scheelite ZrGeO4, sheared by +4.5% between the [100] and [001] axes | DFT-r2SCAN (remark: doubtful) | mean electron effective mass: 1.00 electron masses
MoPd4 [R-3m, No. 166] | DFT-PBEsol | bulk modulus: 219 GPa